Calculated properties

DFT-r2SCAN gives hexagonal CuErSi (No. 194) (remark: 4f moments left out) a net magnetic moment of 0.00 μB per atom.
r2SCAN+rVV10 gives trigonal HgCa₂N (No. 164) a net magnetic moment of 0.00 μB per atom.
DFT-r2SCAN predicts that orthorhombic CsI₃ (No. 62) has a net magnetic moment of 0.00 μB per atom.
r2SCAN+D4 gives monoclinic PtSe₂ (No. 14) a net magnetic moment of 0.00 μB per atom.
DFT-PBEsol gives rhombohedral BeLi₂Ge (No. 160) a net magnetic moment of 0.00 μB per atom.
DFT-r2SCAN predicts that PaRuSn (Pnma) has a net magnetic moment of 0.00 μB per atom.
DFT-r2SCAN predicts that hexagonal AlCuSc (No. 189) has a net magnetic moment of 0.00 μB per atom.
DFT-r2SCAN predicts that rhombohedral Cu₃LiS₈ (No. 148) has a net magnetic moment of 0.00 μB per atom.